{"compound": "monoclinic HfO2", "space_group": "P21/c", "system": "interstitial Ta, net spin 1 μB at charge +4 and 0 μB at charge +3", "method": "HISS", "remark": "the spin is unsure; an unsure charge correction; the host also self-traps holes; such values missed their lab check", "vertical emission energy if radiative (hole capture at charge +3) [eV]": 2.87, "vertical photoionization energy (hole release from charge +4) [eV]": 4.53}